Calculated properties

r2SCAN meta-GGA gives NaClF<sub>6</sub> (R-3, no. 148) (remark: doubtful) an effective mass of electrons of 2.06 m_0.
DFT (PBEsol) gives Hf2IrAl5 (C2/m) a calculated VBM–CBM gap of 0.00 eV.